Simulation summary

HfCl4 adsorbed on bare β-Si3N4(0001), coverage 0.67 per nm², intact / r²SCAN+rVV10 (remark: partly dissociated, with a bond stretched by over 18%; the surface is metastable, as it has a lower form) / adsorbate net charge from Bader analysis -0.41 e / ΔE_vac on adsorption 0.17 eV
CH2CH2CCCHCHC adsorbed on Ir(211) / rev-vdW-DF2 / q_ads (Bader) -0.75 e / work function shift on adsorption at 1 adsorbate per 1.09 nm² -0.78 eV / highest-frequency harmonic mode of the adsorbate 3059 1/cm
CoH(PF3)2 on the mixed cobalt/silicon-terminated CoSi (100) surface / rev-vdW-DF2 / q_ads (Bader) -0.56 e / work function shift on adsorption at 1 adsorbate per 1.17 nm² 0.50 eV / highest-frequency harmonic mode of the adsorbate 1223 1/cm
NH2 adsorbed on Mo(110) precovered with 8.9 Cl per nm², 1.12 nm² cell / rev-vdW-DF2 / q_ads (Bader) -0.41 e / change in surface work function after adsorption 0.26 eV / highest-frequency harmonic mode of the adsorbate 3338 1/cm
SiBr3 adsorbate on (021)-oriented C49 TiSi2 terminated by its Si plane (lattice constants a < c < b) / rev-vdW-DF2 (remark: some starts fell apart, so it may be short-lived) / q_ads (Bader) -0.30 e / work function shift on adsorption at 1 adsorbate per 1.36 nm² 0.04 eV / highest-frequency harmonic mode of the adsorbate 417 1/cm
SnMe4 adsorbed on hydroxylated α-Al2O3(0001), with 15.3 bridging OH per nm², molecular adsorption, coverage 0.73 nm⁻² / r²SCAN+rVV10 / adsorbate net charge from Bader analysis 0.00 e / ΔE_vac on adsorption 0.02 eV
CHNH on the (10-15) surface of ruthenium / rev-vdW-DF2 / q_ads (Bader) -0.69 e / work function shift on adsorption at 1 adsorbate per 1.35 nm² -0.30 eV / highest-frequency harmonic mode of the adsorbate 3330 1/cm
atomic H adsorbed on Rh(211) precovered with 9.4 NH per nm², 1.07 nm² cell / rev-vdW-DF2 / q_ads (Bader) -0.16 e / change in surface work function after adsorption 0.08 eV / highest-frequency harmonic mode of the adsorbate 1335 1/cm
AlH3Br on the (110) surface of tungsten / rev-vdW-DF2 / q_ads (Bader) -0.46 e / work function shift on adsorption at 1 adsorbate per 1.14 nm² 0.46 eV / highest-frequency harmonic mode of the adsorbate 1602 1/cm
SiH3SiH2 adsorbate on NiSi2(111), Si-terminated / rev-vdW-DF2 / q_ads (Bader) 0.08 e / work function shift on adsorption at 1 adsorbate per 1.15 nm² -0.08 eV / highest-frequency harmonic mode of the adsorbate 2150 1/cm
TiI4(ads) on a-HfO2, OH site density 6.7 /nm², molecular adsorption, coverage 0.84 nm⁻² / r²SCAN+rVV10 (remark: one small patch, and a learned potential made the glass) / adsorbate net charge from Bader analysis -0.11 e / ΔE_vac on adsorption 1.30 eV
HF adsorbed on clean Si(100)-(2×2), primitive cell, buckled dimers, molecular adsorption, coverage 0.85 nm⁻² / r²SCAN+rVV10 (remark: at best metastable, as a reacted form is lower in r2SCAN+rVV10) / adsorbate net charge from Bader analysis -0.07 e / ΔE_vac on adsorption -0.05 eV
F adatom on clean Cu(110), θ = 0.93 nm⁻² / r²SCAN+rVV10 / adsorbate net charge from Bader analysis -0.72 e / Φ(with adsorbate) − Φ(without adsorbate) 0.32 eV / adsorbate spin magnetic moment from Hirshfeld partitioning (absolute value) 0.00 Bohr magnetons
Mo(NtBu)2(NMe2)2 adsorbed on 4H-SiC(0001), with one OH on each top Si atom, coverage 0.56 per nm², intact / r²SCAN+rVV10 (remark: an idealized termination) / adsorbate net charge from Bader analysis 0.09 e / ΔE_vac on adsorption -0.51 eV
PO on the mixed aluminum/rhodium-terminated RhAl (110) surface / rev-vdW-DF2 / q_ads (Bader) -0.65 e / work function shift on adsorption at 1 adsorbate per 1.01 nm² 0.21 eV / highest-frequency harmonic mode of the adsorbate 828 1/cm
Zr(CH3NCH2) adsorbed on Si-terminated ZrSi2(021) (axes c < a < b) / rev-vdW-DF2 / q_ads (Bader) 0.31 e / work function shift on adsorption at 1 adsorbate per 0.92 nm² -0.78 eV / highest-frequency harmonic mode of the adsorbate 2940 1/cm